First-principles data

r2SCAN with spin–orbit coupling predicts that Rb5YO4 (Pmmn, no. 59) has a VB spin splitting of 0.00 meV, a linear spin-splitting coefficient for holes of 0.00 eV Å, a SOC-induced conduction-band spin splitting of 0.00 meV and a conduction-band spin-splitting coefficient α of 0.00 eV Å.
r2SCAN with spin–orbit coupling gives LaGaGe2O7 (P2_1/c, no. 14) a VB spin splitting of 0.00 meV, a linear spin-splitting coefficient for holes of 0.00 eV Å, a SOC-induced conduction-band spin splitting of 0.00 meV and a conduction-band spin-splitting coefficient α of 0.00 eV Å.
r2SCAN with spin–orbit coupling gives C17H14O3S (P-1) a VB spin splitting of 0.00 meV, a linear spin-splitting coefficient for holes of 0.00 eV Å, a SOC-induced conduction-band spin splitting of 0.00 meV and a conduction-band spin-splitting coefficient α of 0.00 eV Å.
r2SCAN with spin–orbit coupling predicts that C34H44 (P-1) has a VB spin splitting of 0.00 meV, a linear spin-splitting coefficient for holes of 0.00 eV Å, a SOC-induced conduction-band spin splitting of 0.00 meV and a conduction-band spin-splitting coefficient α of 0.00 eV Å.
r2SCAN with spin–orbit coupling predicts that calcium chloride (Pbcn, no. 60) has a VB spin splitting of 0.00 meV, a linear spin-splitting coefficient for holes of 0.00 eV Å, a SOC-induced conduction-band spin splitting of 0.00 meV and a conduction-band spin-splitting coefficient α of 0.00 eV Å.
r2SCAN with spin–orbit coupling predicts that CaMgSc4O8 (R3m, no. 160) has a VB spin splitting of 0.00 meV and a SOC-induced conduction-band spin splitting of 0.00 meV.
r2SCAN with spin–orbit coupling gives MgSnP14 (Pnma) a VB spin splitting of 0.00 meV, a linear spin-splitting coefficient for holes of 0.00 eV Å, a SOC-induced conduction-band spin splitting of 0.00 meV and a conduction-band spin-splitting coefficient α of 0.00 eV Å.
r2SCAN with spin–orbit coupling predicts that C3H6N10O (P21/c) has a VB spin splitting of 0.00 meV, a linear spin-splitting coefficient for holes of 0.00 eV Å, a SOC-induced conduction-band spin splitting of 0.00 meV and a conduction-band spin-splitting coefficient α of 0.00 eV Å.
r2SCAN with spin–orbit coupling predicts that InTiSbO6 (P-31c) has a VB spin splitting of 0.00 meV, a linear spin-splitting coefficient for holes of 0.00 eV Å, a SOC-induced conduction-band spin splitting of 0.00 meV and a conduction-band spin-splitting coefficient α of 0.00 eV Å.
r2SCAN with spin–orbit coupling predicts that Sr6AsN2I3 (C2/m, no. 12) has a VB spin splitting of 0.00 meV, a linear spin-splitting coefficient for holes of 0.00 eV Å, a SOC-induced conduction-band spin splitting of 0.00 meV and a conduction-band spin-splitting coefficient α of 0.00 eV Å.
r2SCAN with spin–orbit coupling gives ordered Cd0.2Zn0.8Te0.8Se0.2 (Imm2, no. 44) a VB spin splitting of 0.00 meV and a SOC-induced conduction-band spin splitting of 0.00 meV.
r2SCAN with spin–orbit coupling predicts that Li2ScAsSe4 (P2/m) has a VB spin splitting of 0.00 meV, a linear spin-splitting coefficient for holes of 0.00 eV Å, a SOC-induced conduction-band spin splitting of 0.00 meV and a conduction-band spin-splitting coefficient α of 0.00 eV Å.
r2SCAN with spin–orbit coupling predicts that YZnAsO (R-3m, no. 166) has a VB spin splitting of 0.00 meV, a linear spin-splitting coefficient for holes of 0.00 eV Å, a SOC-induced conduction-band spin splitting of 0.00 meV and a conduction-band spin-splitting coefficient α of 0.00 eV Å.
r2SCAN with spin–orbit coupling gives Be2V2O7 (C2/c, no. 15) a VB spin splitting of 0.00 meV, a linear spin-splitting coefficient for holes of 0.00 eV Å, a SOC-induced conduction-band spin splitting of 0.00 meV and a conduction-band spin-splitting coefficient α of 0.00 eV Å.
r2SCAN with spin–orbit coupling gives Ba3Bi2O8 (R-3m, no. 166) a VB spin splitting of 0.00 meV, a linear spin-splitting coefficient for holes of 0.00 eV Å, a SOC-induced conduction-band spin splitting of 0.00 meV and a conduction-band spin-splitting coefficient α of 0.00 eV Å.
r2SCAN with spin–orbit coupling predicts that K2Se5S4 (P1) has a VB spin splitting of 31 meV, a SOC-induced conduction-band spin splitting of 8 meV and a conduction-band spin-splitting coefficient α of 0.09 eV Å.
r2SCAN with spin–orbit coupling predicts that RbAg2PS4 (I-42m, no. 121) has a VB spin splitting of 0.00 meV and a SOC-induced conduction-band spin splitting of 0.00 meV.
r2SCAN with spin–orbit coupling gives ZnInF3 (Pm-3m, no. 221) a VB spin splitting of 0.00 meV, a linear spin-splitting coefficient for holes of 0.00 eV Å, a SOC-induced conduction-band spin splitting of 0.00 meV and a conduction-band spin-splitting coefficient α of 0.00 eV Å.
r2SCAN with spin–orbit coupling gives ZrCuSiAs-type LaZnAsO (P4/nmm) a VB spin splitting of 0.00 meV, a linear spin-splitting coefficient for holes of 0.00 eV Å, a SOC-induced conduction-band spin splitting of 0.00 meV and a conduction-band spin-splitting coefficient α of 0.00 eV Å.
r2SCAN with spin–orbit coupling predicts that LiAcUO5 (C2/c) has a VB spin splitting of 0.00 meV, a linear spin-splitting coefficient for holes of 0.00 eV Å, a SOC-induced conduction-band spin splitting of 0.00 meV and a conduction-band spin-splitting coefficient α of 0.00 eV Å.
r2SCAN with spin–orbit coupling gives NaAgSn2Cl6 (R3) a VB spin splitting of 0.00 meV and a SOC-induced conduction-band spin splitting of 100 meV.
r2SCAN with spin–orbit coupling predicts that CsFeAlH6 (P312, no. 149) has a VB spin splitting of 79 meV and a SOC-induced conduction-band spin splitting of 0.00 meV.
r2SCAN with spin–orbit coupling gives Dion–Jacobson layered perovskite RbBiNb2O7 a VB spin splitting of 18 meV, a SOC-induced conduction-band spin splitting of 0.00 meV and a conduction-band spin-splitting coefficient α of 0.09 eV Å.
r2SCAN with spin–orbit coupling predicts that Rb3La3CeS8 (R-3m) has a VB spin splitting of 0.00 meV, a linear spin-splitting coefficient for holes of 0.00 eV Å, a SOC-induced conduction-band spin splitting of 0.00 meV and a conduction-band spin-splitting coefficient α of 0.00 eV Å.